At the r²SCAN+rVV10 level, Rb2Tl8S5 (C2) shows a density of 7.26 g/cm³, an energy above competing phases of 40 meV/atom and a cohesive energy of 2.96 eV/atom.

At the HSE06 level, CoMnFe2O6 (R3) shows a calculated band gap of 2.23 eV.

According to PBE+U, Cs3Co3FeO8 (P-4) has a density of 4.30 g/cm³.

According to r²SCAN+U, Rb2NaMnBr6 (I4/m) has a largest atomic moment of 4.02 μB, a magnetisation of 0.15 T and a lead of parallel spins over the best other order of 8 meV per magnetic atom.

At the r²SCAN+U with independent particles and HSE06's gap, at 589 nm level, cubic CsFeO2 (gap: HSE06, wavelength: 589, thickness: 500) shows a refractive index at 589 nm of 1.92 and a birefringence at 589 nm of 0.000.

According to r2SCAN, MgAl2SiN4 (Pmn21) has an energy of formation of -1.50 eV per atom.

According to r²SCAN+rVV10, PbF2 (Fm-3m) has a density of 7.96 g/cm³, an energy above competing phases of 13 meV/atom and a cohesive energy of 4.20 eV/atom. In the lab, PbF2 (Fm-3m) shows a density of 7.79 g/cm³ (fluorite, single crystal, 300 K, X-ray density). In the lab, PbF2 (phase not stated) shows a cohesive energy of 3.51 eV per atom (heats of formation).

At the r2SCAN level, KTlAlF5 (P-6m2) shows a density of 4.44 g/cm³ and a cohesive energy of 4.53 eV/atom.